Simulation summary

Task: estimate the HSE03 result for the (110) surface of Co2Hf3Si4 in C2/m (14.2 Å film) (remark: doubtful: it includes the strain energy of another functional's geometry).
Answer: surface energy 2.10 J/m²